Calculated properties

formula, space group, case, functional, formation energy [eV/atom]
ZrTi2Pt2NiGe3, "P1, no. 1", "P1-type order, 50% pairs of dissimilar atoms", DFT (PBEsol), -0.86
Ti2Rh2MgZn, C2/m, -, DFT (PBEsol), -0.49